{"compound": "cubic yttrium oxide", "system": "Bi_Y center, charge -3, spin 1/2, on the Y site with 6 O at a mean 2.28 Å, about C1 symmetry, nucleus: O with 3 Y at 2.13 to 2.37 Å and 1 Bi at 2.41 Å, 2.41 Å from the atom with the most spin", "method": "PBEsol on HSE06 geometries", "remark": "this charge is never the stable one", "isotropic ¹⁷O hyperfine coupling a [MHz]": -16.4, "axial ¹⁷O hyperfine coupling b (A∥ = a + 2b) [MHz]": -9.18, "quadrupole coupling eQVzz/h of ¹⁷O [MHz]": -2.59, "net spin on the atom (in its Voronoi cell) [electrons]": 0.078}
{"compound": "β-Ga2O3", "space_group": "C2/m", "system": "Mg on Ga's site next to Sn on Ga's site, in its lowest form at each charge", "method": "HSE06", "remark": "the supercell may bias an open shell's anisotropy; not checked against measurements", "transition level above the valence band top at a hydrostatic volume change of -1.5% (+1/0) [eV]": 0.486, "transition level above the valence band top at a hydrostatic volume change of +1.5% (+1/0) [eV]": 0.526, "transition level above the valence band top at -2% biaxial strain in the (001) plane (+1/0) [eV]": 0.477, "transition level above the valence band top at +2% biaxial strain in the (001) plane (+1/0) [eV]": 0.431, "transition level above the valence band top at -1% strain under uniaxial stress along [100] (+1/0) [eV]": 0.507, "transition level above the valence band top at +1% strain under uniaxial stress along [100] (+1/0) [eV]": 0.502}
{"compound": "polar orthorhombic HfO₂ (space group Pca2_1) with 12.5% of the cations replaced by Sc and 6.25% by Mo", "system": "zero external stress, single Hf₂₆Sc₄Mo₂O₆₄ SQS cell, concerted ferroelectric switching by O migration across the cation layers via Pbcm", "method": "r2SCAN+rVV10", "mean travel of the anions relative to the cations [Å]": 0.720, "effective charge of an anion over its travel [e]": -2.05}
{"compound": "elementary step BH₂N(C(CH₃)(NCH₃))(CH₃)* → BHN(C(CH₃)(NCH₃))(CH₃)* + H* on the (0001) surface of cobalt", "method": "harmonic transition-state theory on r2SCAN+rVV10//rev-vdW-DF2", "remark": "the same calculation in rev-vdW-DF2 missed its lab check on barriers; a lower, chelated state may have been missed", "log10 of the forward rate constant in s⁻¹ (200 °C)": 8.9, "log10 of the forward rate constant in s⁻¹ (300 °C)": 9.7, "log10 of the forward rate constant in s⁻¹ (400 °C)": 10.2}